First-principles data

PdAgO2 (space group C2/m), (100) facet, 11.5 Å slab / MS0 / ionization potential 4.3 eV